First-principles data

amorphous phase of In-Ga-Zn-O with 1:3:6 cation stoichiometry, Ga atom (bonded to 4 O; 2.81 Å from the defect) at an O vacancy (charge +2; the missing O was bonded to 1 In, 2 Ga and 1 Zn; nearest metals Zn at 2.3 Å, In at 2.6 Å, Ga at 2.8 Å, Ga at 2.9 Å and Ga at 3.1 Å) by r2SCAN (remark: such values missed their lab check; a learned potential made the glass) -> ⁷¹Ga quadrupolar coupling constant C_Q 24.6 MHz, electric-field-gradient (EFG) asymmetry η 0.58
InGaZnO4 (amorphous), Ga atom (bonded to 4 O; 3.41 Å from the defect) at interstitial H (charge -1; as H on metal; nearest metals In at 1.9 Å, In at 2.0 Å, Ga at 3.2 Å, Ga at 3.3 Å and Ga at 3.4 Å) by LAK on r²SCAN geometries (remark: such values missed their lab check; a learned potential made the glass; usually not the lowest form at this charge; includes a lasting rearrangement of the glass) -> ⁷¹Ga quadrupolar coupling constant C_Q 22.9 MHz
amorphous phase of In-Ga-Zn-O with 1:1:2 cation stoichiometry, Ga atom (neighbours O at 1.80, 1.81, 1.86 and 1.94 Å; nearest metal Zn at 3.16 Å; 2.41 Å from the defect) at interstitial H (charge +1; as a hydroxyl; nearest metals Ga at 2.4 Å, Zn at 2.5 Å, Zn at 2.6 Å, Zn at 2.8 Å and Ga at 2.9 Å) by r2SCAN (remark: such values missed their lab check; a learned potential made the glass) -> ⁷¹Ga quadrupolar coupling constant C_Q -22.2 MHz, electric-field-gradient (EFG) asymmetry η 0.71
amorphous phase of In-Ga-Zn-O with 1:3:2 cation stoichiometry, Ga atom (neighbours O at 1.81, 1.85 and 1.85 Å; H at 1.64 Å; nearest metal Ga at 3.06 Å; 1.64 Å from the defect) at an O vacancy holding two H (charge 0; as two H on metals; the missing O was bonded to 2 Ga and 1 Zn; nearest metals Ga at 1.7 Å, Zn at 2.0 Å, Ga at 2.0 Å, Ga at 3.1 Å and In at 3.4 Å) by r2SCAN (remark: such values missed their lab check; a learned potential made the glass) -> ⁷¹Ga quadrupolar coupling constant C_Q 8.5 MHz, electric-field-gradient (EFG) asymmetry η 0.24
amorphous ternary oxide containing gallium and zinc in a mole ratio of 1 to 1, Ga atom (bonded to 4 O at 1.84 to 1.92 Å), defect-free, quenched sample 2 by r²SCAN with semicore states (remark: such values missed their lab check; a learned potential made the glass) -> ⁷¹Ga quadrupolar coupling constant C_Q 21.5 MHz
amorphous In-Ga oxide (In:Ga = 1:1), Ga atom (neighbours O at 1.83, 1.86 and 1.89 Å; H at 1.58 Å; nearest metal Ga at 2.90 Å; 1.58 Å from the defect) at an O vacancy holding two H (charge +2; as one H on metal and a hydroxyl; the missing O was bonded to 1 In and 2 Ga; nearest metals Ga at 1.6 Å, In at 2.1 Å, Ga at 2.7 Å, Ga at 3.0 Å and In at 3.2 Å) by r2SCAN (remark: such values missed their lab check; a learned potential made the glass; the sign means little, as η is near 1) -> ⁷¹Ga quadrupolar coupling constant C_Q -14.0 MHz, electric-field-gradient (EFG) asymmetry η 0.88
amorphous ternary oxide containing indium and gallium in a mole ratio of 1 to 5, Ga atom (bonded to 5 O; 3.99 Å from the defect) at interstitial H (charge +1; as a hydroxyl; nearest metals Ga at 2.4 Å, Ga at 2.5 Å, In at 2.5 Å, Ga at 2.8 Å and Ga at 2.9 Å) by r2SCAN (remark: such values missed their lab check; a learned potential made the glass) -> ⁷¹Ga quadrupolar coupling constant C_Q -15.9 MHz, electric-field-gradient (EFG) asymmetry η 0.13
amorphous phase of In-Ga-Zn-O with 1:2:1 cation stoichiometry, Ga atom (with a share of the trapped electrons; neighbours O at 1.83, 1.89 and 1.91 Å; nearest metal In at 2.92 Å; 1.68 Å from the defect) at an O vacancy (charge 0; the missing O was bonded to 1 In and 2 Ga; nearest metals In at 1.6 Å, Ga at 1.7 Å, Ga at 2.9 Å, In at 3.1 Å and Zn at 3.4 Å) by r2SCAN (remark: such values missed their lab check; a learned potential made the glass; includes a lasting rearrangement of the glass) -> ⁷¹Ga quadrupolar coupling constant C_Q 20.2 MHz, electric-field-gradient (EFG) asymmetry η 0.71
amorphous In-Ga-Zn oxide (In:Ga:Zn = 2:1:1), Ga atom (bonded to 6 O; 3.88 Å from the defect) at an O vacancy (charge +2; the missing O was bonded to 2 Ga and 1 Zn; nearest metals Zn at 2.0 Å, Ga at 2.2 Å, Ga at 2.3 Å, Ga at 2.5 Å and Ga at 3.3 Å) by LAK on r²SCAN geometries (remark: such values missed their lab check; a learned potential made the glass) -> ⁷¹Ga quadrupolar coupling constant C_Q -25.7 MHz
amorphous phase of In-Ga-Zn-O with 2:2:1 cation stoichiometry, Ga atom (bonded to 4 O at 1.82 to 1.89 Å) (the lower in coupling of 2 such), defect-free, quenched sample 7 by HSE06 on r²SCAN geometries (remark: such values missed their lab check; a learned potential made the glass) -> ⁷¹Ga quadrupolar coupling constant C_Q -10.1 MHz
Ga2O3 (amorphous), Ga atom (bonded to 5 O at 1.92 to 2.06 Å), defect-free, quenched sample 2 by r2SCAN (remark: such values missed their lab check; a learned potential made the glass; the sign means little, as η is near 1) -> ⁷¹Ga quadrupolar coupling constant C_Q 11.9 MHz, electric-field-gradient (EFG) asymmetry η 0.90
amorphous ternary oxide containing gallium and zinc in a mole ratio of 5 to 1, Ga atom (bonded to 5 O; 2.80 Å from the defect) at interstitial H (charge -1; as a hydroxyl; nearest metals Ga at 2.4 Å, Ga at 2.6 Å, Ga at 2.6 Å, Ga at 2.8 Å and Zn at 2.8 Å) by LAK on r²SCAN geometries (remark: such values missed their lab check; a learned potential made the glass; it may ionize in a larger cell; metals trap two of the electrons, and in HSE06 such forms are almost never as stable as charge +1; includes a lasting rearrangement of the glass) -> ⁷¹Ga quadrupolar coupling constant C_Q -22.0 MHz
amorphous ternary oxide containing gallium and zinc in a mole ratio of 1 to 2, Ga atom (bonded to 4 O at 1.83 to 1.88 Å) (the 3rd highest in coupling of 3 such), defect-free, quenched sample 2 by r²SCAN with semicore states (remark: such values missed their lab check; a learned potential made the glass) -> ⁷¹Ga quadrupolar coupling constant C_Q -11.9 MHz
amorphous In-Ga-Zn oxide (In:Ga:Zn = 1:4:1), Ga atom (bonded to 4 O; 2.42 Å from the defect) (the higher in coupling of 2 such) at interstitial H (charge -1; as a hydroxyl; nearest metals Ga at 2.4 Å, Ga at 2.4 Å, Ga at 2.4 Å, Ga at 2.5 Å and Ga at 2.8 Å) by HSE06 on r²SCAN geometries (remark: such values missed their lab check; a learned potential made the glass; it may ionize in a larger cell; metals trap two of the electrons, and in HSE06 such forms are almost never as stable as charge +1) -> ⁷¹Ga quadrupolar coupling constant C_Q 6.5 MHz
amorphous Ga-Zn oxide (Ga:Zn = 2:1), Ga atom (bonded to 4 O and 1 H; to 4 O without the defect; 1.94 Å from the defect) at an O vacancy holding two H (charge 0; as two H on metals; the missing O was bonded to 3 Ga; nearest metals Ga at 1.9 Å, Ga at 2.0 Å, Ga at 2.4 Å, Ga at 3.3 Å and Ga at 3.4 Å) by HSE06 on r²SCAN geometries (remark: such values missed their lab check; a learned potential made the glass) -> ⁷¹Ga quadrupolar coupling constant C_Q 26.7 MHz